We ran r²SCAN+rVV10 on the etch step HF(g) → F (on 3 Zn) + H (on 1 O), with the surface's O-Zn parted (HF splitting its H-F bond, starting over Zn and O) on fluorinated ZnO(10-10) (wurtzite) with an F coverage of 11.9 nm⁻² (1.34 nm² cell) (remark: the saddle covers only a later part of the step; the surface is metastable, as it has a lower form; charges from the smooth valence density) and found that its net Bader charge on the Zn atom involved in the reaction at the transition state is 1.37 e, its net Bader charge on the O atom involved in the reaction at the transition state is -1.28 e, its net Bader charge on the F atom involved in the reaction at the transition state is -0.77 e and its net Bader charge on the H atom involved in the reaction at the transition state is 0.69 e.